According to rVV10, Ga2B2N3As [Pmm2] (at 4 GPa) has a mean atomic volume of 13.3 Å^3/atom.